Simulation summary

monoclinic HfO2 (P21/c), In on Hf's site next to interstitial H, charge -1, spin 1/2, about C1 symmetry, nucleus: Hf with 7 O at 2.07 to 2.25 Å, 3.2 Å from the atom with the most spin by DD-PBE0 on HSE06 geometries (remark: hardly checked against measurements for such a metal; this charge is never the stable one; the orbital term is left out, and may be large; the isotropic part lacks core polarization) => isotropic hyperfine coupling constant of ¹⁷⁷Hf -17.2 MHz, axial part (A∥ − A_iso)/2 of the ¹⁷⁷Hf hyperfine tensor 5.86 MHz
β-Ga2O3, Be substitutional on Ga adjacent to the O vacancy, charge 0, spin 1/2, on the Ga site with 4 O at a mean 1.84 Å and the O site with 3 Ga at a mean 1.91 Å, about Cs symmetry, nucleus: Ga with 4 O at 1.83 to 1.88 Å, 3.42 Å from the atom with the most spin by HSE06 (remark: this charge is never the stable one; the isotropic part lacks core polarization) => ⁶⁹Ga A-tensor eigenvalue of least magnitude 142 MHz, ⁶⁹Ga principal hyperfine coupling constant (second largest in magnitude) 142 MHz, ⁶⁹Ga principal hyperfine coupling constant (largest in magnitude) 155 MHz
zinc blende BN, C substitutional on B adjacent to the B vacancy, charge +1, Cs symmetry, atom: the defect's C, with 4 N as neighbours by PBEsol at r²SCAN's lattice => Einstein wavenumber ν̃_E in the stiffest direction with the remaining atoms held fixed 954 cm-1
Ge, In on a lattice site adjacent to the Li interstitial, lowest-energy configuration for each charge state by HSE06 => relaxation volume ΔV_rel of the 0 charge state 17.5 Å^3, formation energy sensitivity to equibiaxial tensile strain in the (001) plane for the defect with charge 0, ∂E_form/∂ε -103 meV/%, lowest slope of formation energy vs. tensile strain among defect orientations, uniaxial stress along [110], charge 0 -57 meV/%, strain derivative of the defect formation energy for uniaxial stress along [110] (tensile strain positive), charge state 0, maximum over defect orientations -44 meV/%
amorphous Ga-Zn mixed oxide with a molar Ga-to-Zn ratio of 2:1, O atom (bonded to 2 Ga and 1 Zn; 3.58 Å from the defect) at an O vacancy holding one H (charge +1; as H on metal; the missing O was bonded to 2 Ga and 1 Zn; nearest metals Ga at 1.6 Å, Zn at 2.4 Å, Ga at 2.4 Å, Ga at 3.1 Å and Ga at 3.1 Å) by LAK on r²SCAN geometries (remark: such values missed their lab check; a learned potential made the glass) => C_Q(¹⁷O) 5.21 MHz
Si(100)-(2×1), with one H on each dimer atom, etch step Br2(g) → Br (on a further Si) + Br (on a further Si), with the surface's Si-Si parted, and Si-H formed (the first reaction of Br2 near the Si-Si back bond of (*Si)SiBr3; once the site has reacted with 2 HBr), 1.18 nm² cell by r²SCAN+rVV10 => change in the slab's outward dipole per simulation cell on going from the unreacted surface to the saddle point -0.65 e Å, dipole change Δμ per cell along the outward surface normal (adsorbed-product state minus starting surface) -0.19 e Å
alpha-Al2O3 (R-3c, No. 167), Cl substitutional on O adjacent to a Hf substitutional on Al, lowest-energy configuration for each charge state by HSE06 (remark: the supercell may bias an open shell's anisotropy; not checked against measurements) => formation energy change ΔE_form at the VBM for defect charge +1 and a -1.5% hydrostatic change in cell volume 537 meV, formation energy change ΔE_form at the VBM for defect charge +1 and a +1.5% hydrostatic change in cell volume -523 meV, strain-induced shift in formation energy under -2% in-plane biaxial strain on (001), q = +1, E_F = E_VBM 1284 meV, strain-induced shift in formation energy under +2% in-plane biaxial strain on (001), q = +1, E_F = E_VBM -1032 meV, strain-induced shift in formation energy for the lowest-energy defect orientation, uniaxial stress along [100], -1% strain, q = +1, E_F = E_VBM 201 meV, strain-induced shift in formation energy for the lowest-energy defect orientation, uniaxial stress along [100], +1% strain, q = +1, E_F = E_VBM -210 meV
MgSiO3 (amorphous), reaction Si-O + HCl → Si-Cl + H-O of one molecule with one Si-O bond, one 1.62 Å bond screened for low product energy, nearest neighbours 4 O for the attacked Si and 1 Si plus 2 Mg for the leaving O, whose remaining bonds lie 93° and 145° from this one by PBE0-D3(BJ) on r²SCAN+rVV10 geometries (remark: a learned potential made the glass; the molecule splits at another bond first) => calculated E_g(Γ) of the product cell 6.41 eV